Task: estimate the r²SCAN+rVV10 result for a surface Al atom (bonded to 3 N, and to C of the adsorbate; level with the adsorbate-free surface's top heavy atom; one of 2 alike) beside adsorbed RuCp2 (with a ligand detached from its metal) on bare AlN (10-10) substrate (adsorbate coverage of 1.08 per nm²) (remark: partly dissociated, with a bond stretched by over 18%).
Answer: shortest Al–N bond length 1.80 Å, length of the longest aluminum–nitrogen bond 1.89 Å and surface–adsorbate Al–C bond length 2.31 Å